{"compound": "adsorbed Mo(PF3) on Si-terminated Mo3Si(110)", "method": "optB88-vdW//rev-vdW-DF2", "remark": "the same calculation in rev-vdW-DF2 missed its lab check", "E_form using solid Mo and HF, PH3 and H2 gases as references [eV]": -1.77}
{"compound": "P at the Σ17 (530)[001] STGB in bcc Mo", "system": "substituting for Mo 0.5 Å from the boundary plane, one solute atom per 0.87 nm²", "method": "r2SCAN", "remark": "this method missed its lab check", "segregation energy relative to a substitutional site in bulk Mo (negative = favorable segregation) [eV]": -1.39}
{"compound": "single Ru adatom on Ru(0001), with a full layer of H in fcc hollows", "method": "transition-state theory on rev-vdW-DF2 with r2SCAN+rVV10's prefactor", "remark": "the same calculation in r2SCAN+rVV10 missed its lab check on barriers; the adatom is metastable, as it's lower once it enters or rearranges the surface; it has partly or wholly broken a bond of the surface; functionals disagree on its spin", "single-path hopping rate in the most favorable direction at 25 °C [s⁻¹]": 31000, "single-path hopping rate in the most favorable direction at 100 °C [s⁻¹]": 1.1e+06, "single-path hopping rate in the most favorable direction at 250 °C [s⁻¹]": 6.9e+07, "single-path hopping rate in the most favorable direction at 400 °C [s⁻¹]": 6.7e+08}
{"compound": "dissociative ionization of gaseous Ru(CO)3(OH2) by electron impact to give Ru(CO)2(OH2) + CO⁺ + 2 e⁻", "method": "PBE0-D3(BJ)//ωB97X-D3(BJ)", "remark": "not checked against measurements", "E_th (thermochemical, 0 K) [eV]": 15.67}
{"compound": "Si(111) with a full monolayer of H in on-top sites", "system": "band of the wag of CH2 bonded to C and N (3 modes per cell) at the reacting site after the step Si-H* + Hf(NEtMe)4 → Si-Hf(NEtMe)3* + HNEtMe, 1.2 nm² cell", "method": "r2SCAN+rVV10", "remark": "the product may have lower forms", "intensity-weighted mean harmonic frequency [1/cm]": 1363}
{"compound": "a-InGaZnO4 obtained at a quenching rate of 270 K ps⁻¹", "system": "In atom (bonded to 6 O; 2.70 Å from the defect) at an O vacancy holding two H (charge +2; as one H on metal and a hydroxyl; the missing O was bonded to 1 In, 1 Ga and 2 Zn; nearest metals Ga at 1.8 Å, Zn at 2.1 Å, In at 2.3 Å, Zn at 2.5 Å and Zn at 3.3 Å)", "method": "HSE06 on r2SCAN geometries", "remark": "such values missed their lab check, which had only other elements; a learned potential made the glass", "¹¹⁵In NQCC (C_Q) [MHz]": 258}
{"compound": "gaseous TiCpCl⁻", "system": "anion of: chloro(cyclopentadienyl)titanium", "method": "ωB97M-V//ωB97X-D3(BJ)", "remark": "a ground state's spin is unsure", "2S+1 (ground state)": 4}
{"compound": "amorphous SiO2 slab terminated with OH at an areal density of 4.1 nm⁻²", "system": "etch step (*O)3SiF + CHF3(g) → (*O)2SiF2 + *OCHF2 (CHF3 breaking the Si-O back bond), at the Si that starts bonded to F at 1.58, O at 1.60, O at 1.61 and O at 1.63 Å, whose 1.63 Å bond breaks, 1.45 nm² cell", "method": "HSE06-D3(BJ)//r2SCAN+rVV10", "remark": "one patch of a glass that a learned potential made; one site of one small amorphous model; the reference surface relaxed to a lower form; the surface is metastable, as it has a lower form", "computed electronic gap of the starting thin slab model, counting surface states [eV]": 7.35, "slab HOMO energy vs. vacuum before the reaction step [eV]": -9.27, "vacuum-referenced lowest unoccupied eigenvalue of the slab prior to the step [eV]": -1.92, "computed E_g of the thin slab with adsorbed products, surface states included [eV]": 7.40}
{"compound": "O_i defect in amorphous In-Ga-Zn oxide, cation ratio In:Ga:Zn = 2:1:3", "system": "charge -1, with O bonded to Ga at 1.89 Å, Zn at 1.94 Å, Zn at 2.12 Å", "method": "r2SCAN", "remark": "a learned potential made the glass", "atoms-in-molecules (AIM) charge on that oxygen atom [e]": -1.04}
{"compound": "one Ni atom on free-standing monolayer h-BN with a single B vacancy whose 3 rim atoms are replaced by O", "system": "where it lands, in a periodic sheet of 71 atoms", "method": "r2SCAN+rVV10", "HOMO energy referenced to vacuum at the atom-bearing face [eV]": -3.32, "bottom empty electronic level, measured from the vacuum level on the side where the atom sits [eV]": -1.90}
{"compound": "gas-phase reaction [Ta(NMe2)5]2 → 2 Ta(NMe2)5", "method": "PBE0-D3(BJ)", "remark": "not checked against measurements; the dimer is a loose pair", "heat of dissociation at 298 K [kJ mol⁻¹]": 27.2, "ΔS(298 K, 1 bar) for the reaction [J/(mol K)]": 187}
{"compound": "amorphous In-Ga-Zn oxide (In:Ga:Zn = 1:3:2)", "system": "Ga atom (bonded to 5 O; 3.05 Å from the defect) at interstitial H (charge -1; as a hydroxyl; nearest metals Zn at 2.4 Å, In at 2.7 Å, In at 2.8 Å, Ga at 2.8 Å and Ga at 3.0 Å)", "method": "r2SCAN", "remark": "such values missed their lab check; a learned potential made the glass; it may ionize in a larger cell; metals trap two of the electrons, and in HSE06 such forms are almost never as stable as charge +1", "nuclear quadrupole coupling constant C_Q of ⁷¹Ga [MHz]": 19.2, "η_Q": 0.65}
{"compound": "gas-phase reaction Ca(triaz)2 → Ca(triaz) + triaz", "system": "triaz: 1,3-diisopropyltriazenido", "method": "ωB97M-V//PBE0-D3(BJ)", "remark": "not checked against measurements", "ΔH_diss(298 K) of the bond [kJ mol⁻¹]": 432.5, "ΔG_rxn at 298 K and 1 bar [kJ mol⁻¹]": 373, "ΔG_rxn at 500 K and 1 bar [kJ mol⁻¹]": 330, "ΔG_rxn at 700 K and 1 bar [kJ mol⁻¹]": 286}
{"compound": "bare NiSi(010), in the setting Pnma, whose b is the shortest axis", "system": "surface Ni atom (bonded to 4 Si, and to C and Zn of the adsorbate; 0.2 Å above the adsorbate-free surface's top heavy atom) beside reacted ZnMe2 (split into CH3Zn (on Ni and Si) and CH3 (on Si)), coverage 0.89 per nm²", "method": "r2SCAN ΔSCF on r2SCAN+rVV10 geometries", "remark": "its lab check passed, but had no case like this; the thin slab distorts; the surface is metastable, as it has a lower form; its calibration, in a metal, may not carry over; other products may be lower", "binding energy of the Ni 2p3/2 photoemission line (zero at the Fermi level, calibrated using one measured line) [eV]": 852.95}
{"compound": "NbRhP", "space_group": "Pnma", "system": "r2SCAN structure, axes b < a < c", "method": "r2SCAN + Boltzmann transport with a constant mean free path", "remark": "this method missed its lab check", "single-band carrier concentration at 295 K from the absolute value of the mean R_H [×10²² cm⁻³]": 2.35, "Hall mobility μ_H at 295 K per nanometer of mean free path [cm2/V·s]": 1.63}
{"compound": "gas-phase dissociative electron attachment e⁻ + SiCl2(PMe3) → SiCl2⁻ + PMe3", "method": "PBE0-D3(BJ)//ωB97X-D3(BJ)", "remark": "not checked against measurements", "E_th (thermochemical, 0 K) [eV]": -0.01}